crystal & space group & system & measured & method & remark & result \\
\hline
Cu2Sb-type manganese aluminum germanide & - & -1% uniaxial strain along [001] & unstrained MnAlGe (tetragonal, P4/nmm): a = 3.91, c = 5.943 Å (X-ray diffraction), density 5.65 g/cm³ & DFT (r2SCAN) & - & a 3.868 angstrom; c-axis lattice parameter 5.918 angstrom; density ρ 5.796 g cm⁻³; average nearest-neighbour interatomic distance 2.507 angstrom; minimum distance from Mn to its nearest neighbors 2.553 angstrom; largest Mn–ligand distance in the first coordination shell 2.735 angstrom \\
Al$_2$BP$_3$ & P3m1, trigonal & +3% uniaxial strain along [0001] & - & DFT (r2SCAN) & - & a 3.631 angstrom; c-axis lattice parameter 9.397 angstrom; density ρ 2.441 g cm⁻³; average nearest-neighbour interatomic distance 2.187 angstrom; minimum distance from B to its nearest neighbors 2.003 angstrom; largest B–ligand distance in the first coordination shell 2.194 angstrom \\
ordered Sc$_{0.25}$In$_{0.5}$Al$_{0.25}$N & R3m, rhombohedral & +2% biaxial strain in the (0001) plane & - & DFT-PBEsol & - & a 3.222 angstrom; c-axis lattice parameter 30.58 angstrom; density ρ 6.478 g cm⁻³; average nearest-neighbour interatomic distance 2.231 angstrom; minimum distance from Sc to its nearest neighbors 2.238 angstrom; largest Sc–ligand distance in the first coordination shell 2.247 angstrom \\
HOF & P2$_1$2$_1$2$_1$, orthorhombic & - & - & HSE06+D3 & doubtful: two programs disagree under rVV10 & a 4.150 angstrom; c-axis lattice parameter 6.051 angstrom \\
AgAu & C2/m, monoclinic & - & - & DFT-PBEsol & doubtful & a 4.040 angstrom; cell length b 4.028 angstrom; density ρ 15.09 g cm⁻³ \\
SnTiBa$_2$O$_6$ & Amm2, orthorhombic & - & - & hybrid DFT (HSE06) & - & a 8.044 angstrom; cell length b 5.786 angstrom; c-axis lattice parameter 5.816 angstrom; density ρ 6.591 g cm⁻³; average nearest-neighbour interatomic distance 2.118 angstrom \\
TiTa2Nb2 & C2/m & - & - & DFT (r2SCAN) & - & a 13.63 angstrom; cell length b 4.641 angstrom; c-axis lattice parameter 2.852 angstrom; density ρ 11.08 g cm⁻³; average nearest-neighbour interatomic distance 2.814 angstrom; β angle of the conventional unit cell 98.30 degrees \\
Zn$_3$BeTe$_3$S & Cm, monoclinic & - & - & DFT (r2SCAN) & - & a 8.219 angstrom; cell length b 8.253 angstrom; c-axis lattice parameter 7.059 angstrom; density ρ 5.249 g cm⁻³; average nearest-neighbour interatomic distance 2.353 angstrom; β angle of the conventional unit cell 125.0 degrees \\
CsCl-type RuSi & Pm-3m & - & a = 2.909 Å (CsCl type), density 8.5 g/cm³ (β, B2) & DFT (r2SCAN) & - & a 2.916 angstrom; density ρ 8.648 g cm⁻³; average nearest-neighbour interatomic distance 2.525 angstrom; average distance d$_{avg}$ from Si to the 8 nearest atoms 2.525 angstrom \\
HfBa$_6$O$_8$ & Fm$\bar{3}$m, cubic & at 2 GPa & - & DFT (r2SCAN) & - & a 10.68 angstrom; density ρ 6.168 g cm⁻³; average nearest-neighbour interatomic distance 2.421 angstrom; minimum distance from Ba to its nearest neighbors 2.669 angstrom; largest Ba–ligand distance in the first coordination shell 2.722 angstrom; volumetric strain -2.308 % \\
SbNO & Cc, monoclinic & - & - & DFT (r2SCAN) & - & a 7.843 angstrom; cell length b 7.838 angstrom; c-axis lattice parameter 5.293 angstrom; density ρ 4.151 g cm⁻³; average nearest-neighbour interatomic distance 1.931 angstrom; β angle of the conventional unit cell 131.7 degrees \\
BaAg2GeSSe3 & P1 & -2% uniaxial strain along [100] & - & hybrid DFT (HSE06) & - & a 6.366 angstrom; cell length b 6.599 angstrom; c-axis lattice parameter 6.556 angstrom; density ρ 5.482 g cm⁻³; average nearest-neighbour interatomic distance 2.492 angstrom; minimum distance from S to its nearest neighbors 2.213 angstrom \\
Ba$_4$O$_3$ & P$\bar{4}$3m, cubic & - & - & hybrid DFT (HSE06) & - & a 6.050 angstrom; density ρ 4.479 g cm⁻³; average nearest-neighbour interatomic distance 2.564 angstrom; average distance d$_{avg}$ from Ba to the 3 nearest atoms 2.564 angstrom \\
Hg$_7$Se$_6$Te & R3m, rhombohedral & at 1 GPa & - & DFT (r2SCAN) & - & a 4.383 angstrom; c-axis lattice parameter 75.17 angstrom; density ρ 7.987 g cm⁻³; average nearest-neighbour interatomic distance 2.668 angstrom; minimum distance from Hg to its nearest neighbors 2.633 angstrom; largest Hg–ligand distance in the first coordination shell 2.819 angstrom \\
SnPbGe3Si3 & Pm & +1% biaxial strain in the (001) plane & - & DFT (r2SCAN) & - & a 5.932 angstrom; cell length b 4.162 angstrom; c-axis lattice parameter 8.204 angstrom; density ρ 5.149 g cm⁻³; average nearest-neighbour interatomic distance 2.481 angstrom; minimum distance from Pb to its nearest neighbors 2.680 angstrom \\
Zn$_3$CuTe$_4$ & P$\bar{4}$3m, cubic & - & - & DFT (r2SCAN) & - & a 6.040 angstrom; density ρ 5.804 g cm⁻³; average nearest-neighbour interatomic distance 2.588 angstrom; minimum distance from Te to its nearest neighbors 2.560 angstrom; largest Te–ligand distance in the first coordination shell 2.634 angstrom \\